Simulation summary

Sr3In(BO3)3 (space group R-3), (11-20) surface, ending in SrO over Sr by DFT (r2SCAN) → displacement of surface strontium atoms away from the middle of the slab -0.20 Å, displacement of surface oxygen atoms away from the middle of the slab -0.01 Å